Calculated properties

At the DD-PBE0 on HSE06 geometries level, a Mo-on-Al substitution in α-Al2O3 (charge +2, spin 1/2, about C1 symmetry, nucleus: Al with 6 O at 1.85 to 1.98 Å, 3.57 Å from the atom with the most spin) (remark: the isotropic part lacks core polarization) shows an isotropic ²⁷Al hyperfine coupling a of 7.07 MHz and an axial ²⁷Al hyperfine coupling b (A∥ = a + 2b) of 0.98 MHz.

At the r2SCAN on HSE06 geometries level, a S–Zr defect pair (S_N–Zr_Al) in AlN (charge 0, spin 1, about C3v symmetry, nucleus: Al with 3 N at 1.85 to 1.87 Å and 1 S at 2.19 Å, 3.77 Å from the atom with the most spin, mean of 3 alike) (remark: the isotropic part lacks core polarization) shows an isotropic ²⁷Al hyperfine coupling a of 19.5 MHz and an axial ²⁷Al hyperfine coupling b (A∥ = a + 2b) of 1.55 MHz.